DFT results

4H-SiC(0001) with hydrogen surface termination, reaction Cl(g) + H* → HCl(g) (abstraction by a radical) at a surface Si atom, 0.98 nm² cell / r2SCAN+rVV10 (remark: its k-points omit Γ, so the gap may be too wide) / vacuum-referenced highest occupied level of the unreacted slab -6.17 eV / vacuum-aligned lowest empty level of the slab before the surface reaction -3.02 eV / slab HOMO energy vs. vacuum after reaction (any gas-phase product removed) -5.33 eV / lowest unoccupied orbital energy of the slab on the vacuum scale after the step, once any gaseous product has left -3.58 eV
hydrogen-passivated Si₀.₅Ge₀.₅(100)-2×1 surface with a single H bonded to every dimer atom, etch step (*Ge)(*Si)(*SiH)GeF + HF(g) + H2O(g) → (*Ge)(*Si)GeF2 + *SiH2 + H2O(g) (HF breaking the Ge-Si dimer bond, with H2O as the proton's relay), at the Ge that starts bonded to F at 1.77, Si at 2.40, Si at 2.46 and Ge at 2.44 Å, whose 2.46 Å bond breaks, 1.22 nm² cell / r2SCAN+rVV10 (remark: its k-points omit Γ, so the gap may be too wide; one random arrangement of the alloy) / vacuum-aligned HOMO level of the starting slab -5.38 eV / LUMO level of the slab before the etch step (E_vac = 0) -3.73 eV / slab HOMO energy vs. vacuum after reaction, with any gas-phase product removed -5.42 eV
(101) surface of α-cristobalite SiO₂ with 4.9 chlorine atoms per square nanometer, etch step (*O)SiCl3 + HCl(g) → *OH + SiCl4(g) (HCl breaking the last Si-O back bond; once the site has reacted with 2 HCl), 1.63 nm² cell / r2SCAN+rVV10 / slab HOMO energy vs. vacuum after reaction, with any gas-phase product removed -8.52 eV / bottom of the slab's unoccupied states relative to vacuum at the end of the step, with any evolved gas removed -1.81 eV / outward surface dipole change per cell from before to after the step, with any gas-phase product removed -0.10 e Å
I-terminated Si(100)-(2×1) (one I per dimer atom), etch step (*Si)2(*SiI)SiI + MeOH(g) → (*Si)2(*SiI)Si(OCH3) + HI(g) (MeOH replacing I), 1.18 nm² cell / r2SCAN+rVV10 (remark: includes the strain of a crowded layer; its k-points omit Γ, so the gap may be too wide) / vacuum-aligned HOMO level of the starting slab -5.53 eV / LUMO level of the slab before the etch step (E_vac = 0) -4.13 eV